Calculated properties

| Compound | Method | Remark | Change in diffusion activation energy from bulk to boundary (direction of lowest activation energy) [eV] | Activation energy in the easiest direction minus the bulk value, plus the segregation energy [eV] |
|---|---|---|---|---|
| grain-boundary diffusion of Ru in the fcc Ir Σ5 (001) twist boundary | PBEsol | the same calculation in r2SCAN missed its lab check; not relaxed in its magnetic state | -1.92 | -1.97 |